DFT results

CdSnAsSb [Cc], (010) surface, 17.9 Å film; PBEsol; surface energy 0.48 J m⁻²
palladium nickel selenide (PdNi₃Se₆) [R3], neutral vacant nickel site (VNi) (site 2 of 3), periodic cell with 30 atoms; r²SCAN; electronic density of states near the Fermi level (within about 0.4 eV) 0.567 states/eV per atom
monoclinic InVO₄ [C2/m], indium-site hafnium (Hf_In) (site 2 of 2), on 1 of 4 sublattice sites; r2SCAN+D3(BJ)-ATM; net spin magnetisation per cell 1 Bohr magnetons; maximum local spin moment 0.373 Bohr magnetons
B2 CoGa [Pm3̄m]; vdW-DF-cx; electronic density of states near the Fermi level (within about 0.4 eV) 0.628 states/eV per atom
hafnium antimonide (HfSb) [P2₁3]; PBEsol; electronic density of states near the Fermi level (within about 0.4 eV) 0.408 states/eV per atom
Ti3Ta [Imm2], (100) surface, 7.0 Å film; SOGGA; vacuum work function 3.35 eV
zirconium titanium niobium nitride (ZrTi₃NbN₅) [R3m], neutral vacant titanium site (VTi) (site 3 of 3), periodic cell with 40 atoms; r²SCAN (remark: doubtful: the cells may differ in a second way, such as a distortion that only some of them made, so their differences needn't come from the stated change); electronic density of states near the Fermi level (within about 0.4 eV) 0.362 states/eV per atom
Sc₄InC₂S(112̄0) slab [P6̄m2], 5.0 Å thick film; HSE06 (remark: doubtful: it includes the strain energy of another functional's geometry); surface energy 1.73 J m⁻²